Calculated properties

| Crystal | Method | Separation work [J/m^2] | Minimum interfacial distance [angstrom] | Interface dipole [eV] |
|---|---|---|---|---|
| cubic KCl(100)/tetragonal YPO₄(110) stack, coincidence cell 2 | r²SCAN+rVV10 | 0.394 | 2.54 | -1.59 |
| P4mm BaTiO3(100) on R-3m SrCN2(01-12), fit 2 | r²SCAN+rVV10 | 1.42 | 2.11 | 1.30 |
| F-43m SiGe(110) on I-42d CuGaSe2(110) | r²SCAN+rVV10 | 1.83 | 2.31 | 0.311 |
| rhombohedral CrBr₃(0001)/hexagonal MoS₂(0001) stack | r²SCAN+rVV10 | 0.258 | 3.56 | -0.0444 |